Computed values

ordered Mn₂FeGe₀.₅Si₀.₅ (space group P-4m2, No. 115) by SOGGA11 → calculated band gap 0.0 eV
Hf₅NbRu₆(0 0 1) slab (space group Immm, No. 71), slab thickness = 6.8 Å by PBEsol → surface energy 2.4 J/m2
MoS₅TeW₂ (space group P3m1, No. 156), P_S center (site 2 of 5), on 1 of 20 sublattice sites by SevenNet-l3i5+D3(BJ) (machine-learned potential) → substitution energy 1.0 eV
MgHgSi2P4 (space group I-4) by r2SCAN → energy of formation -0.3 eV/atom
La₂SiZn(0 1 0) slab (space group P2₁/m, No. 11), slab thickness = 8.2 Å by r2SCAN → surface energy 1.0 J/m2
Sc4In3AlN8 (space group R3m), Hf substituting for Sc (site 1 of 4), 25% Hf by HSE06 (remark: doubtful: the k-mesh, or the interpolation on it, may be too coarse) → calculated widest gap near the Fermi level 1.142 eV
ordered Mg₀.₂₅Zn₀.₇₅S₀.₂₅Se₀.₇₅(11-20) slab (space group P3m1, No. 156), slab thickness = 7.9 Å by r2SCAN → ionization energy 6.3 eV
Ta4FeCo (space group I422), (100) surface, 12.1 Å film by HISS → calculated band gap 0.0 eV
Cd₃HgMg₂Te₆ (space group P3m1, No. 156), Vac_Mg (q = 0) center (site 2 of 2), 36-atom cell, chemical potentials of the pure elements by PET-OMAD-S (machine-learned potential) → defect formation energy 3.3 eV
B₂Ga₃P₃Sb₂(11-20) slab (space group R3m, No. 160), slab thickness = 5.6 Å by HSE06 (remark: doubtful: it includes the strain energy of another functional's geometry) → surface energy 0.6 J/m2
AgIn₃P₂Te₂ (space group P-4m2, No. 115) by PET-MAD-S 1.6 (machine-learned potential) → energy of formation -0.4 eV/atom
Mo₂Se₄Te₂Zr (space group Cm, No. 8), 2D form, 1 monolayer by HSEsol → calculated smallest direct gap 0.577 eV
MgCdZnSe3 (space group Imm2), (010) surface, 8.3 Å film by PET-OMat-S (machine-learned potential) → surface energy 0.3 J/m2
FeNiZn₂(1 1 0) slab (space group P4/mmm, No. 123), slab thickness = 3.7 Å by r2SCAN+rVV10 → surface energy 2.0 J/m2
hexagonal iron germanide (space group P6/mmm, No. 191) by LDA (VWN) → density of states within about 0.4 eV of the Fermi level 0.907 states/eV per atom, spin polarisation near the Fermi level -57.91 %, largest spin moment on one atom 1.273 μB; vs experiment: ordered moment 1.7 μB (hexagonal, for Fe, neutron diffraction)
AgCu₂PS₄ (space group Pmn2₁, No. 31), Sb_P center, on 1 of 4 sublattice sites by vdW-DF3-opt1 (remark: doubtful: it includes the strain energy of another functional's geometry) → substitution energy 0.9 eV
RhTi₂W (space group P4/mmm, No. 123) by PET-OMat-S (machine-learned potential) → bulk modulus 190 GPa
hafnium disulphide (HfS₂) (space group Cmc2₁, No. 36) by HSE06+D3(BJ) → calculated band gap 1.9 eV; vs experiment: HfS2 (phase not stated): band gap 2.0 eV (bulk)
Mo2VSe6 (space group Cm), sheet, 1 layer by HSE06 → ionization energy 5.8 eV
TiV₃(1 0 0) slab (space group P4/nmm, No. 129), slab thickness = 7.5 Å by r2SCAN+rVV10 → work function 3.6 eV
AsAuLa, film with its surfaces parallel to the (11-20) planes, thickness ≈ 9 Å, indices referred to the ordered cell by rMGGAC → work function 4.0 eV
Nb10FeCo (space group I4/mmm) by PBEsol → calculated band gap 0.0 eV
ordered SrPt₄Sb₀.₅P₅.₅ (space group P1, No. 1) by PET-OMat-S (machine-learned potential) → energy of mixing from SrPt4Sb6 and SrPt4P6 in the C2/c structure 35.11 meV/atom
AuGa (space group P63/mmc), (10-10) surface, 10.0 Å film by r2SCAN → surface energy 0.8 J/m2